Calculated properties

## bare Cu(111), reaction HfCp(NMe2)3 → C11H22HfN3* + H* (by C-H scission; HfCp(NMe2)3 = (cyclopentadienyl)tris(dimethylamido)hafnium) at a full inhibitor layer of 3-hexyne (bound by hexyne → C6H9* + ½ H2; 2.7 per nm²), 1.48 nm² cell
rev-vdW-DF2//r2SCAN+rVV10 results
remark: not checked against measurements; a product has no bond to the surface, and might desorb; the inhibitors move aside, over an unknown barrier
reaction energy (from the separated reactants to the adsorbed products): 0.79 eV

## gas-phase dissociative ionization e⁻ + TeMe(SiH3) → Te(SiH3)⁺ + CH3 + 2 e⁻
ωB97M-V//ωB97X-D3(BJ) results
remark: not checked against measurements
thermochemical threshold energy at 0 K: 10.70 eV

## LuSi (#63), 0.2 at.% Lu-rich
PBEsol + transition-state theory with r2SCAN vibrations results
remark: the same calculation in r2SCAN missed its lab check on diffusion in compounds; a lower path may exist
Arrhenius activation energy at 300 °C of the net-transport (not tracer) diffusivity of Lu (along b): 3.96 eV
log10 of the net-transport (not tracer) diffusivity of Lu in cm²/s at 100 °C (along b): -55.8
log10 of the net-transport (not tracer) diffusivity of Lu in cm²/s at 300 °C (along b): -37.1
log10 of the net-transport (not tracer) diffusivity of Lu in cm²/s at 400 °C (along b): -31.9

## gaseous Pt(NH2NH)Cl(CO)2
ωB97X-D3(BJ) results
dipole moment: 3.36 D

## H-covered 4H-SiC(0001), reaction AlCH3(g) + H* → AlH(CH3)* (insertion in a surface bond) at a surface Si atom, 0.98 nm² cell
rev-vdW-DF2//r2SCAN+rVV10 results
remark: not checked against measurements
activation barrier (from the adsorbed state): 0.49 eV
transition-state energy (relative to the separated reactants): 0.25 eV
reverse barrier (from an intermediate): 1.46 eV
overall barrier (largest rise from any state to a later one): 0.49 eV

## a regular O atom near the interface of amorphous Al2O3 on amorphous InGaZnO4, 1.2 Å into the amorphous Al2O3 from interface 1, total charge +1, reaction: O-H → H on another O, sought towards the channel's middle
r2SCAN meta-GGA results
remark: one path at one site in one model; not checked against measurements
forward barrier: 0.27 eV

## bond-switching model of amorphous SiO2 at normal density, reaction Si-O + HF → Si-F + H-O of one molecule with one Si-O bond, site selected as typical, Si–O distance 1.62 Å, first shell of 4 O for the attacked Si and 2 Si for the leaving O, Si–O–Si = 157°
transition-state theory on r2SCAN+rVV10 results
remark: not checked against measurements; the glass is a bond-switching model; may be several orders of magnitude too high; no tunnelling or back reaction
log10 of the rate constant in s⁻¹ (once the molecule is beside the bond, 25 °C): -13.7
log10 of the rate per bond in s⁻¹ (in equilibrium with the gas at 1 bar, 25 °C): -14.9

## O vacancy near the interface of SiO2 deposited on the polar faces of GaN, 3.0 Å into the amorphous SiO2 from interface 1, the Ga face, (0001), of GaN against SiO2, total charge 0, reaction: Si-Si + H2 → Si-H + H-Si
r2SCAN + transition-state theory with a kT/h prefactor results
remark: one path at one site in one model; may include a change elsewhere in the stack; not checked against measurements
log10 of the zero-point-corrected forward rate per second (at 125 °C): -19.8
log10 of the zero-point-corrected forward rate per second (at 400 °C): -6.2
log10 of the zero-point-corrected reverse rate per second (at 125 °C): -19.0
log10 of the zero-point-corrected reverse rate per second (at 400 °C): -5.7

## post-reaction complex of the ligand exchange InF3 + Si2H6 → InHF2 + SiH3SiH2F in the gas phase, 2S+1 = 1
ωB97X-D3(BJ) results
In-F distance (bond that the reaction breaks): 2.29 Å
In-F Mayer bond order (bond that the reaction breaks): 0.19
Si-H distance (bond that the reaction breaks): 4.59 Å
Si-H Mayer bond order (bond that the reaction breaks): 0.00
In-H distance (bond that the reaction forms): 1.68 Å
In-H Mayer bond order (bond that the reaction forms): 0.97

## bond-breaking step that turns adsorbed HfNCl3 into adsorbed HfNCl2 plus chlorine adatom on Hf/N-terminated HfN(100)
optB88-vdW//rev-vdW-DF2 results
remark: this method puts whole depositions too far uphill; the program warned about an electronic state
reaction energy (each species adsorbed separately): 0.38 eV

## TiB2 (P6/mmm), Al migration by the vacancy mechanism, on Ti's site, paired with a vacancy of Ti
optB86b-vdW on r2SCAN geometries results
remark: not checked against measurements; activation energies built on it missed their lab check
migration barrier (within the (001) plane): 5.56 eV
upper bound on the migration barrier (in all three dimensions): 8.67 eV
top of the highest hop in which the guest moves (above the lowest guest-vacancy pair): 1.85 eV

## the gas-phase reaction NbF5 + SiH4 → NbHF4 + SiH3F
CCSD(T)//PBE0-D3(BJ) results
remark: not checked against measurements
activation enthalpy at 298 K (one step, from separated reactants): 72.6 kJ/mol

## In2O3(111) (bixbyite phase, hydroxylated, 3.4 μ-OH/nm²) + 3.4 adsorbed HF/nm², reaction HF(g) → HF(surface, split or whole), lateral cell area of 1.78 nm²
rev-vdW-DF2//r2SCAN+rVV10 results
remark: not checked against measurements; a rebuilt layer, which a real surface needn't reach
mean reaction energy (from zero up to this coverage): -1.27 eV
mean reaction energy (from 2.3 per nm² up to this coverage): -1.17 eV

## pristine Cu2O(111), ordered monolayer of the phosphonic acid C11H25O3P (R-PO(OH)2 → RPO3H* + H*, R = undecyl, H* on a surface anion), areal density 4.84 nm⁻², 3-molecule supercell
rev-vdW-DF2 results
remark: this kind of calculation missed its lab check; a non-stoichiometric surface may be more stable; not every molecule is bonded to the surface; protons moved, so the layer isn't quite the equation's product; includes a rearrangement of the surface
monolayer thickness (from the uncoated surface's top atom to the molecules', not counting H): 15.2 Å

## bond-breaking step that turns adsorbed AlH2F into adsorbed AlH2 plus fluorine adatom on Al/Ir-terminated IrAl(110)
rev-vdW-DF2 results
remark: this method missed its lab check; a bond is so stretched that an adsorbate may be little more than its pieces; the saddle has no imaginary mode on a rigid slab
activation barrier from the adsorbed reactant: 1.50 eV

## H adsorbed on clean AlN(10-10), coverage 6.5 nm⁻², reaction 1/2 H2(g) → H(surface), lateral cell area of 0.93 nm²
rev-vdW-DF2//r2SCAN+rVV10 results
remark: not checked against measurements
mean reaction energy (from zero up to this coverage): -0.81 eV
mean reaction energy (from 4.3 per nm² up to this coverage): -0.69 eV

## otherwise uncovered (11-20) surface of GaN, reaction CH3* + H* → CH4(g) (recombinative desorption) at two bonded surface atoms (Ga-CH3 and N-H), 1.14 nm² slab cell
r2SCAN+rVV10 results
zero-point correction to the activation barrier: -0.14 eV
zero-point correction to the reaction energy (to the separated products): -0.07 eV

## a free-standing (110) film of 8 cation layers cut from polar orthorhombic (Pca21) Hf0.5Zr0.5O2, polar axis c, Hf and Zr in alternate planes, 2×1 cell, bare
PBEsol on r2SCAN+rVV10 geometries results
remark: not checked against measurements
surface energy (mean of both faces): 1.6 J/m²
energy relative to the bulk monoclinic (P21/c) phase: 512.7 meV per cation
energy of the crystal that it was cut from relative to the bulk monoclinic (P21/c) phase: 55.8 meV per cation
magnitude of the difference between its faces' vacuum levels: 0.01 eV

## AlHf (#63), 0.2 at.% Hf-rich
r2SCAN + transition-state theory with r2SCAN vibrations results
remark: this method missed its lab check on diffusion in compounds; a lower path may exist
Arrhenius activation energy at 300 °C of the net-transport (not tracer) diffusivity of Al (along c): 2.40 eV
log10 of the net-transport (not tracer) diffusivity of Al in cm²/s at 100 °C (along c): -36.4
log10 of the net-transport (not tracer) diffusivity of Al in cm²/s at 300 °C (along c): -25.4
log10 of the net-transport (not tracer) diffusivity of Al in cm²/s at 400 °C (along c): -22.2
prefactor of the net-transport (not tracer) diffusivity of Al (along c): 6e-05 cm²/s
activation volume of the net-transport (not tracer) diffusivity of Al (along c): 0.57 atomic volumes

## the gas-phase dissociation SnCl2(NHMe2) → SnCl2 + HNMe2
PBE0-D3(BJ)//ωB97X-D3(BJ) results
remark: not checked against measurements
bond dissociation energy at 0 K: 1.16 eV

## rutile-type TiO2 with 2 substitutional La on the Ti sublattice and 1 vacancy on the O sublattice per 8-formula-unit cell, lowest-energy arrangement considered, 0% biaxial epitaxial strain, (110) film, SG P1
r2SCAN+rVV10 results
remark: not checked against measurements; the rutile cell is partly reconstructed; for one orientation of the dopants
share of O in the valence band edge: 0.96
share of Ti in the conduction band edge: 0.89
share of O in the conduction band edge: 0.10

## Cl interstitial in amorphous In-Ga-Zn-O (In:Ga:Zn = 4:1:1), charge -1, as a chloride ion, with Cl bonded to Ga at 2.57 Å, Zn at 2.72 Å, Zn at 2.82 Å, In at 2.82 Å
r2SCAN meta-GGA results
remark: a learned potential made the glass
highest harmonic wavenumber of the defect's atoms, with the host held: 209 cm-1
Bader charge of that Cl: -0.71 e

## beta-N4Si3, pair made of a phosphorus atom occupying a silicon lattice site and an oxygen atom occupying a nitrogen lattice site, charge -1, spin 1/2, on the N site with 3 Si at a mean 1.73 Å, about C1 symmetry, nucleus: O with 2 Si at 1.63 Å, part of the defect, 3.57 Å from the atom with the most spin
r2SCAN on HSE06 geometries results
remark: this charge is never the stable one
quadrupole coupling eQVzz/h of ¹⁷O: -5.54 MHz
net spin on the atom (in its Voronoi cell): 0.001 electrons

## Al3Sc (#221), suspended 0.46 nm diameter [111]-oriented nanowire, Al5Sc2 per period, 7 atoms in total
r2SCAN meta-GGA results
share of the bulk's bonds lost in the ideal cut (bonds of up to 3.47 Å): 57 %
share of undercoordinated atoms in the ideal cut: 100 %